When gaseous Ga(NMe3) (name: (trimethylamine)gallium) is calculated with PBE0-D3(BJ)//ωB97X-D3(BJ) (remark: not checked against measurements), the IE_v is 4.80 eV and the adiabatic ionization energy is 4.76 eV. We ran CCSD(T)//ωB97X-D3(BJ) on gaseous HfOF2 (name: difluorooxohafnium) (remark: not checked against measurements) and found that its IE_v is 11.22 eV, its adiabatic ionization energy is 10.37 eV, its EA_vert is 1.86 eV, its electron affinity E(optimized neutral) − E(optimized anion) is 1.97 eV and its vertical detachment energy of the anion is 2.06 eV. When gaseous As(NH2)2 (name: diamidoarsenic) is calculated with r²SCAN-D4//ωB97X-D3(BJ) (remark: not checked against measurements), the IE_v is 6.99 eV, the adiabatic ionization energy is 6.39 eV, the electron affinity E(optimized neutral) − E(optimized anion) is 0.50 eV and the vertical detachment energy of the anion is 0.83 eV. When gaseous Zr(MeCp)(OMe) (name: methoxo(methylcyclopentadienyl)zirconium) is calculated with r²SCAN-D4//ωB97X-D3(BJ) (remark: not checked against measurements), the IE_v is 5.77 eV, the adiabatic ionization energy is 5.71 eV and the EA_vert is 0.31 eV. When gaseous CHFClI (name: chlorofluoroiodomethane) is calculated with r²SCAN-D4//ωB97X-D3(BJ) (remark: this method's mean absolute error is over its lab check's limit), the IE_v is 9.79 eV. We ran ωB97M-V//ωB97X-D3(BJ) on gaseous IrCl2(OH) (name: dichloro(hydroxo)iridium) (remark: not checked against measurements; a ground state's spin is unsure) and found that its IE_v is 9.33 eV, its adiabatic ionization energy is 9.24 eV, its EA_vert is 2.15 eV and its electron affinity E(optimized neutral) − E(optimized anion) is 3.06 eV. When gaseous InMe2(dmae) (name: (2-dimethylaminoethoxo)dimethylindium) is calculated with B2GP-PLYP-D3(BJ)//ωB97X-D3(BJ) (remark: not checked against measurements), the IE_v is 8.34 eV and the adiabatic ionization energy is 7.84 eV. We ran CCSD(T)//ωB97X-D3(BJ) on gaseous PCl3 (name: phosphorus trichloride) and found that its IE_v is 10.46 eV. When gaseous GaMe(NMe2)2 (name: bis(dimethylamido)(methyl)gallium) is calculated with B2GP-PLYP-D3(BJ)//ωB97X-D3(BJ), the IE_v is 7.45 eV. We ran ωB97M-V//ωB97X-D3(BJ) on gaseous MoO2(acac) (name: (acetylacetonato)dioxomolybdenum) (remark: not checked against measurements) and found that its IE_v is 7.79 eV, its adiabatic ionization energy is 7.26 eV and its EA_vert is 0.99 eV. We ran B2GP-PLYP-D3(BJ)//ωB97X-D3(BJ) on gaseous TiCl3(OAc) (name: (acetato)trichlorotitanium) (remark: not checked against measurements) and found that its IE_v is 11.10 eV, its adiabatic ionization energy is 10.23 eV, its EA_vert is 1.94 eV, its electron affinity E(optimized neutral) − E(optimized anion) is 2.48 eV and its vertical detachment energy of the anion is 2.90 eV. We ran PBE0-D3(BJ)//ωB97X-D3(BJ) on gaseous Sn(OMe)2 (name: dimethoxotin) (remark: not checked against measurements) and found that its IE_v is 9.18 eV, its adiabatic ionization energy (AIE) including structural rearrangement of the cation is 8.25 eV, its EA_vert is 0.41 eV, its electron affinity E(optimized neutral) − E(optimized anion) is 0.73 eV and its vertical detachment energy of the anion is 1.08 eV. When gaseous Mo(C2H4)(CO)2 (name: dicarbonyl(ethylene)molybdenum) is calculated with B2GP-PLYP-D3(BJ)//ωB97X-D3(BJ) (remark: not checked against measurements), the IE_v is 7.61 eV, the EA_vert is 0.98 eV, the electron affinity E(optimized neutral) − E(optimized anion) is 1.08 eV and the vertical detachment energy of the anion is 1.76 eV. When gaseous ReO3Cl (name: chlorotrioxorhenium) is calculated with ωB97M-V//ωB97X-D3(BJ) (remark: not checked against measurements), the IE_v is 12.30 eV, the adiabatic ionization energy is 11.95 eV and the electron affinity E(optimized neutral) − E(optimized anion) is 2.08 eV. When gaseous SiMe(OH)2 (name: dihydroxo(methyl)silicon) is calculated with PBE0-D3(BJ)//ωB97X-D3(BJ) (remark: not checked against measurements), the IE_v is 7.73 eV, the adiabatic ionization energy is 6.39 eV, the EA_vert is 0.35 eV, the electron affinity E(optimized neutral) − E(optimized anion) is 0.92 eV and the vertical detachment energy of the anion is 1.52 eV. When gaseous Mo(MeCp)(CO)2 (name: dicarbonyl(methylcyclopentadienyl)molybdenum) is calculated with ωB97M-V//ωB97X-D3(BJ) (remark: spin-contaminated), the IE_v is 6.98 eV. We ran r²SCAN-D4//ωB97X-D3(BJ) on gaseous GeH2(SMe2) (name: (dimethyl sulfide)dihydridogermanium) (remark: not checked against measurements) and found that its IE_v is 7.78 eV, its adiabatic ionization energy is 7.12 eV, its AEA (anion consists of loosely bound fragments) is 0.44 eV and its vertical electron detachment energy of the weakly bound anionic fragment complex is 1.59 eV. When gaseous Rh(Me-amd)(cod) (name: (1,5-cyclooctadiene)(N,N'-dimethylacetamidinato)rhodium) is calculated with B2GP-PLYP-D3(BJ)//ωB97X-D3(BJ) (remark: not checked against measurements), the IE_v is 7.07 eV and the adiabatic ionization energy is 6.84 eV. When gaseous ZnFBr (name: bromofluorozinc) is calculated with CCSD(T)//ωB97X-D3(BJ), the IE_v is 11.29 eV. We ran CCSD(T)//ωB97X-D3(BJ) on gaseous InF(OH) (name: fluoro(hydroxo)indium) (remark: not checked against measurements) and found that its IE_v is 9.24 eV, its adiabatic ionization energy is 8.33 eV, its EA_vert is 2.38 eV, its electron affinity E(optimized neutral) − E(optimized anion) is 2.85 eV and its vertical detachment energy of the anion is 3.23 eV. When gaseous TeO(OH) (name: hydroxooxotellurium) is calculated with CCSD(T)//ωB97X-D3(BJ) (remark: not checked against measurements), the IE_v is 8.62 eV, the adiabatic ionization energy is 8.60 eV, the EA_vert is 1.41 eV, the electron affinity E(optimized neutral) − E(optimized anion) is 1.71 eV and the vertical detachment energy of the anion is 1.82 eV. We ran B2GP-PLYP-D3(BJ)//ωB97X-D3(BJ) on gaseous TiCpF (name: (cyclopentadienyl)fluorotitanium) (remark: not checked against measurements) and found that its IE_v is 6.54 eV, its adiabatic ionization energy is 6.42 eV and its EA_vert is 0.22 eV. We ran B2GP-PLYP-D3(BJ)//ωB97X-D3(BJ) on gaseous GaH2 (name: gallium dihydride) (remark: not checked against measurements) and found that its IE_v is 7.96 eV, its adiabatic ionization energy is 6.95 eV, its EA_vert is 0.65 eV, its electron affinity E(optimized neutral) − E(optimized anion) is 1.08 eV and its vertical detachment energy of the anion is 1.45 eV. When gaseous Rh(CO)(PMe3) (name: carbonyl(trimethylphosphine)rhodium) is calculated with ωB97M-V//ωB97X-D3(BJ) (remark: not checked against measurements), the IE_v is 6.73 eV, the adiabatic ionization energy is 6.17 eV, the EA_vert is 0.42 eV, the electron affinity E(optimized neutral) − E(optimized anion) is 0.78 eV and the vertical detachment energy of the anion is 1.41 eV.